Compound & System & Theory & Remark & Result \\
\hline
α-cristobalite SiO$_2$ cut along the (101) plane and hydroxylated to 4.9 Q³ Si–OH groups per nm² & etch step (*O)3SiBr + HF(g) + H2O(g) → (*O)3SiF + HBr(g) + H2O(g) (HF replacing Br, with H2O as the proton's relay), A$_{cell}$ = 1.63 nm² & r²SCAN+rVV10 & not checked against measurements & energy of co-adsorption of both molecules prior to reaction (exothermic negative) -1.40 eV; E(separated products) − E(separated reactants) -0.59 eV; E(adsorbed products) − E(separated reactants) -1.53 eV; total desorption energy of the two gaseous products 0.93 eV \\
β-Si$_3$N$_4$(0001) with NH$_2$ and NH coverages of 6.0 and 6.0 nm⁻² & etch step (*N)2SiF2 + HF(g) + MeOH(g) → (*N)SiF3 + *NH + CH3OH(g) (HF breaking the Si-N back bond, with MeOH as the proton's relay; once the site has reacted with 1 HF; the site also has a dative bond to *NH2), A$_{cell}$ = 1.50 nm² & rev-vdW-DF2//r²SCAN+rVV10 & not checked against measurements; a lower adsorbed state, with the proton already passed, may exist & energy of co-adsorption of both molecules prior to reaction (exothermic negative) -1.27 eV \\
Si(111) surface with each topmost Si atom capped by a single CH$_3$ & etch step (*Si)3Si(CH3) + HF(g) + HF(g) → (*Si)2SiF(CH3) + *SiH + HF(g) (HF breaking the Si-Si back bond, with a second HF as the proton's relay), A$_{cell}$ = 1.15 nm² & r²SCAN+rVV10 & not checked against measurements & energy of co-adsorption of both molecules prior to reaction (exothermic negative) -0.54 eV; E(separated products) − E(separated reactants) 0.08 eV; overall reaction energy at the best site identified (reactants and products both separated) -0.07 eV; E(adsorbed products) − E(separated reactants) -0.27 eV \\
Ge(111) surface with each topmost Ge atom bonded to one H atom & etch step (*Ge)3GeF + HF(g) + HF(g) → (*Ge)2GeF2 + *GeH + HF(g) (HF breaking the Ge-Ge back bond, with a second HF as the proton's relay), A$_{cell}$ = 1.25 nm² & HSE06-D3(BJ)//r²SCAN+rVV10 & not checked against measurements & energy of co-adsorption of both molecules prior to reaction (exothermic negative) -0.86 eV; E(separated products) − E(separated reactants) 0.45 eV; E(adsorbed products) − E(separated reactants) 0.08 eV; energy required to desorb the volatile reaction product 0.37 eV \\
chlorinated (0001) surface of α-Al$_2$O$_3$ bearing 5.1 terminal chlorine atoms and 5.1 bridging OH groups per square nanometer & etch step *AlCl + *O + HF(g) + H2O(g) → *AlCl-F + *O-H + H2O(g) (HF splitting its H-F bond over AlCl and O, with H2O as the proton's relay), A$_{cell}$ = 1.37 nm² & RPBE//r²SCAN+rVV10 & not checked against measurements & energy of co-adsorption of both molecules prior to reaction (exothermic negative) -0.33 eV; E(separated products) − E(separated reactants) 0.02 eV; E(adsorbed products) − E(separated reactants) -0.37 eV; energy required to desorb the volatile reaction product 0.38 eV \\
H-terminated Si$_{0.5}$Ge$_{0.5}$(100)-(2×1) with one H per dimer atom & etch step (*Ge)(*GeH)(*Si)Si(OH) + H2O(g) + H2O(g) → (*GeH)(*Si)Si(OH)2 + *GeH + H2O(g) (H2O breaking the Si-Ge back bond, with a second H2O as the proton's relay), Si site, nearest neighbors before the step: O 1.66 Å, Si 2.36 Å, Ge 2.40 Å, Ge 2.47 Å, bond broken: 2.40 Å, cell area: 1.22 nm² & HSE06-D3(BJ)//r²SCAN+rVV10 & not checked against measurements; one random arrangement of the alloy & energy of co-adsorption of both molecules prior to reaction (exothermic negative) -0.90 eV; E(separated products) − E(separated reactants) -0.05 eV; overall reaction energy at the best site identified (reactants and products both separated) -0.10 eV; E(adsorbed products) − E(separated reactants) -0.44 eV; energy required to desorb the volatile reaction product 0.39 eV \\
AlN(10$\bar{1}$0) with NH$_2$ on every surface Al and H on every surface N, one per atom & reaction N-AlMe(OiPr)* + NH3 + NH3 → N-Al(NH2)(OiPr)* + CH4 + NH3 (co-reactant's ligand exchange; following N-H* + AlMe2(OiPr) → N-AlMe(OiPr)* + CH4; the grafted Al is bonded to one N and one NH2 of the surface), in-plane supercell area 0.93 nm² & rev-vdW-DF2//r²SCAN+rVV10 & not checked against measurements & binding energy of both co-adsorbed molecules before reaction, negative if bound -0.80 eV; energy of reaction between isolated reactants and isolated products -0.29 eV; ΔE$_{rxn}$ from the separated reactants to the separated products, at the most favourable site found -1.07 eV; reaction energy to the adsorbed product state, referenced to the separated reactants, before desorption -0.91 eV; total desorption energy of the two gaseous products 0.61 eV \\
OH-functionalized (0001) surface of 4H-SiC (one Si–OH bond per top Si atom) & etch step (*C)3Si(OH) + HF(g) + H2O(g) → (*C)3SiF + H2O(g) + H2O(g) (HF replacing OH, with H2O as the proton's relay), A$_{cell}$ = 0.98 nm² & HSE06-D3(BJ)//r²SCAN+rVV10 & not checked against measurements; on the hexagonally stacked one of this polytype's two terraces & energy of co-adsorption of both molecules prior to reaction (exothermic negative) -0.95 eV; E(separated products) − E(separated reactants) -0.10 eV; E(adsorbed products) − E(separated reactants) -1.12 eV; total desorption energy of the two gaseous products 1.02 eV \\
GaN(10-10), with one F on each top Ga and one H on each top N & etch step *GaF + *N + HF(g) + H2O(g) → *GaF-F + *N-H + H2O(g) (HF splitting its H-F bond over GaF and N, with H2O as the proton's relay), 0.99 nm² slab cell & RPBE//r²SCAN+rVV10 & not checked against measurements & E$_{ads}$ of both molecules together before reaction (negative if bound) -0.57 eV; E$_{rxn}$, isolated reactants to isolated products 0.82 eV; reaction energy to the adsorbed products, referenced to the separated reactants, excluding desorption 2.20 eV \\
hydroxylated tetragonal SrTiO3(001), SrO-ended, with 3.3 OH that bridge two Sr and 3.3 lattice OH per nm² & etch step *Sr + *OH + HF(g) + NH3(g) → *Sr-F + H2O(g) + NH3(g) (HF turning OH into H2O, with NH3 as the proton's relay, with its F going to Sr), 1.21 nm² slab cell & rev-vdW-DF2//r²SCAN+rVV10 & not checked against measurements; the surface is metastable, as it has a lower form & E$_{ads}$ of both molecules together before reaction (negative if bound) -1.40 eV; E$_{rxn}$, isolated reactants to isolated products -0.75 eV; reaction energy to the adsorbed products, referenced to the separated reactants, excluding desorption -1.91 eV; total desorption energy of both gaseous products 1.16 eV \\